When CsBO2 (Fd-3m) is calculated with HSE06 hybrid DFT, the calculated band gap is 7.86 eV.
We ran GGA-PBE on Li3BO3 (R-3c) (no spin) and found that its calculated band gap is 5.21 eV.
When Hf3Ni2Os3B2 (P2/m) is calculated with r2SCAN meta-GGA, the calculated band gap is 0.00 eV.
When Na4Cu2S3 (C2/m) is calculated with HSE06 hybrid DFT, the calculated band gap is 2.81 eV.